compound	symmetry	case	method	remark	result
ferroelectric orthorhombic hafnium dioxide	-	Y replacing Hf neighboring an O vacancy (Y_Hf–V_O), charge 0, spin 1/2, on the O site with 3 Hf at a mean 2.10 Å, about C1 symmetry, nucleus: Y with 7 O at 2.21 to 3.01 Å, part of the defect, 3.79 Å from the atom with the most spin	r2SCAN on HSE06 geometries	the electron may be partly the host's own	net spin on the atom (in its Voronoi cell) 0.202 electrons
HfSiO4 (hafnium orthosilicate)	I41/amd, no. 141	Fe replacing Hf (Fe_Hf), charge +1, spin 7/2, about C1 symmetry, nucleus: Hf with 8 O at 2.06 to 2.30 Å, 3.84 Å from the atom with the most spin	DD-PBE0 on HSE06 geometries	-	net spin on the atom (in its Voronoi cell) -0.011 electrons
C (carbon)	Fd-3m, no. 227	substitutional Re (Re_C), charge 0, spin 1/2, about D2d symmetry, nucleus: C with 4 C at 1.51 to 1.56 Å, 2.58 Å from the atom with the most spin, mean of 4 alike	r2SCAN on HSE06 geometries	-	net spin on the atom (in its Voronoi cell) 0.027 electrons
anatase titania	-	Cr replacing Ti (Cr_Ti), charge 0, spin 1, about C2v symmetry, nucleus: Ti with 6 O at 1.86 to 2.04 Å, 3.02 Å from the atom with the most spin, mean of 2 alike	r2SCAN on HSE06 geometries	-	net spin on the atom (in its Voronoi cell) 0.013 electrons
AlN (aluminum nitride)	-	Mo replacing Al (Mo_Al), charge -1, spin 2, about C1 symmetry, nucleus: Al with 4 N at 1.86 to 1.91 Å, 3.13 Å from the atom with the most spin	PBEsol on HSE06 geometries	-	net spin on the atom (in its Voronoi cell) 0.027 electrons
rutile stannic oxide	P42/mnm, no. 136	In replacing Sn (In_Sn), charge 0, spin 1/2, about Cs symmetry, nucleus: Sn with 6 O at 2.06 to 2.08 Å, 3.69 Å from the atom with the most spin	PBEsol on HSE06 geometries	-	net spin on the atom (in its Voronoi cell) -0.001 electrons
α-quartz GeO2	P3121	Al on Ge's site next to Hf on Ge's site, charge 0, spin 1/2, about C1 symmetry, nucleus: O with 1 Ge at 1.74 Å and 1 Al at 1.75 Å, 2.46 Å from the atom with the most spin	r2SCAN on HSE06 geometries	HSE06, which gave the structure, may spread the hole too far	net spin on the atom (in its Voronoi cell) 0.286 electrons
zircon-type ZrSiO4	-	P replacing Si neighboring a Si vacancy (P_Si–V_Si), charge 0, spin 1/2, about Cs symmetry, nucleus: Si with 4 O at 1.62 to 1.64 Å, 4.32 Å from the atom with the most spin, mean of 2 alike	HSE06	-	net spin on the atom (in its Voronoi cell) 0.000 electrons
bixbyite yttrium(III) oxide	-	F replacing O neighboring an Y vacancy (F_O–V_Y), charge -1, spin 1/2, on the Y site with 6 O at a mean 2.28 Å, about C1 symmetry, nucleus: Y with 6 O at 2.23 to 2.32 Å, 2.3 Å from the atom with the most spin	r2SCAN on HSE06 geometries	this charge is never the stable one	net spin on the atom (in its Voronoi cell) -0.008 electrons
HfZrO4	Pc	C on O's site next to W on Hf's site, polar orthorhombic phase, Hf and Zr in alternate (001) planes, charge -1, spin 1/2, on the O site with 1 Hf and 2 Zr at a mean 2.11 Å, about C1 symmetry, nucleus: Hf with 7 O at 2.03 to 2.28 Å, 3.75 Å from the atom with the most spin	r2SCAN on HSE06 geometries	-	net spin on the atom (in its Voronoi cell) 0.003 electrons
zinc-blende GaAs	F-43m	Si on As's site next to a vacancy of As, charge -1, spin 1/2, about C1 symmetry, nucleus: Ga with 3 As at 2.50 to 2.62 Å and 1 Ga at 2.90 Å, 3.58 Å from the atom with the most spin	PBEsol on HSE06 geometries	this charge is never the stable one	net spin on the atom (in its Voronoi cell) 0.043 electrons
4H-silicon carbide	-	Ru replacing Si (Ru_Si), 4H polytype, charge +1, spin 1/2, on the hexagonal site of Si, about C1 symmetry, nucleus: Si with 4 C at 1.88 to 1.90 Å, 3.12 Å from the atom with the most spin	DD-PBE0 on HSE06 geometries	sensitive to the k-mesh	net spin on the atom (in its Voronoi cell) 0.015 electrons
Si (silicon)	-	substitutional In neighboring substitutional Pt (In_Si–Pt_Si), charge 0, spin 1/2, about Cs symmetry, nucleus: Si with 1 Pt at 2.32 Å and 3 Si at 2.34 to 2.39 Å, 4.02 Å from the atom with the most spin, mean of 2 alike	HSE06	-	net spin on the atom (in its Voronoi cell) 0.068 electrons; net s spin on the atom (in its PAW sphere) 0.003 electrons; net p spin on the atom (in its PAW sphere) 0.018 electrons; net d spin on the atom (in its PAW sphere) 0.004 electrons
α-aluminium oxide	R-3c, no. 167	Os replacing Al (Os_Al), charge +2, spin 3/2, about C3 symmetry, nucleus: Al with 6 O at 1.84 to 1.98 Å, 3.52 Å from the atom with the most spin, mean of 3 alike	r2SCAN on HSE06 geometries	-	net spin on the atom (in its Voronoi cell) 0.003 electrons
cubic indium sesquioxide	-	Mg replacing In neighboring Sn replacing In (Mg_In–Sn_In), charge +1, spin 1/2, on the In site with 6 O at a mean 2.18 Å and the In site with 6 O at a mean 2.19 Å, about C1 symmetry, nucleus: Sn with 6 O at 2.06 to 2.10 Å, part of the defect, 5.13 Å from the atom with the most spin	DD-PBE0 on HSE06 geometries	-	net spin on the atom (in its Voronoi cell) 0.000 electrons
zinc-blende InP	F-43m	Si on In's site next to a vacancy of In, charge -1, spin 1/2, about C1 symmetry, nucleus: In with 4 P at 2.54 to 2.57 Å, 2.55 Å from the atom with the most spin	r2SCAN on HSE06 geometries	-	net spin on the atom (in its Voronoi cell) 0.003 electrons
MgO (magnesia)	-	Au replacing Mg (Au_Mg), charge 0, spin 1/2, about D4h symmetry, nucleus: Au with 6 O at 2.19 to 2.37 Å, part of the defect and with the most spin	PBEsol on HSE06 geometries	-	net spin on the atom (in its Voronoi cell) 0.489 electrons
monoclinic zirconium oxide	P21/c, no. 14	N replacing O neighboring Si replacing Zr (N_O–Si_Zr), charge 0, spin 1/2, on the O site with 4 Zr at a mean 2.21 Å, about C1 symmetry, nucleus: Si with 3 O at 1.65 to 1.70 Å and 1 N at 1.77 Å, part of the defect, 1.77 Å from the atom with the most spin	PBEsol on HSE06 geometries	this charge is never the stable one	net spin on the atom (in its Voronoi cell) -0.001 electrons
boron nitride (BN)	F-43m, No. 216	copper atom occupying a boron lattice site, charge 0, spin 1, about C2v symmetry, nucleus: Cu with 4 N at 1.79 to 1.82 Å, part of the defect and with the most spin	HSE06	-	net spin on the atom (in its Voronoi cell) 0.805 electrons; net s spin on the atom (in its PAW sphere) -0.007 electrons; net p spin on the atom (in its PAW sphere) 0.071 electrons; net d spin on the atom (in its PAW sphere) 0.697 electrons
monoclinic gallia	-	oxygen divacancy (V_O–V_O), charge +1, spin 1/2, on the O site with 3 Ga at a mean 1.91 Å and the O site with 3 Ga at a mean 1.87 Å, about C1 symmetry, nucleus: Ga with 2 O at 1.90 to 1.92 Å and 1 Ga at 2.56 Å, with the most spin	DD-PBE0 on HSE06 geometries	this charge is never the stable one	net spin on the atom (in its Voronoi cell) 0.303 electrons
Ge (germanium)	-	As-vacancy complex (As_Ge–V_Ge), at the measured lattice, charge 0, spin 1/2, about Cs symmetry, nucleus: Ge with 4 Ge at 2.44 to 2.49 Å, 5.85 Å from the atom with the most spin, mean of 2 alike	r2SCAN on HSE06 geometries	probably depends on the cell's size; sensitive to the k-mesh	net spin on the atom (in its Voronoi cell) 0.036 electrons